Computed values

DFT (r2SCAN) predicts that the F_O-F_O associate in zircon-type ZrSiO4 (remark: F_O–F_O(0) is lower with its parts further apart; the host may rearrange around F_O–F_O(0); the host may rearrange around F_O(-1)) has a complex binding energy (positive if bound) for (F_O-F_O)⁰ formed from F_O¹⁻ + F_O¹⁺ of 0.76 eV. PBE0 gives Sr on La's site next to a vacancy of O in rhombohedral LaAlO3 (R-3c) (remark: a level of Sr_La–v_O may be missing) a complex binding energy (positive if bound) for (Sr_La-V_O)²⁺ formed from Sr_La⁰ + V_O²⁺ of 0.18 eV. hybrid DFT (HSE06) gives the As_C-P_C associate in carbon (Fd-3m) a complex binding energy (positive if bound) for (As_C-P_C)²⁺ formed from As_C¹⁺ + P_C¹⁺ of -2.92 eV. DFT (r2SCAN) gives the Ca_Zr-N_O associate in baddeleyite (zirconium oxide) (remark: the host may rearrange around Ca_Zr(0); the host may rearrange around N_O(+3)) a complex binding energy (positive if bound) for (Ca_Zr-N_O)³⁺ formed from Ca_Zr⁰ + N_O³⁺ of 2.53 eV.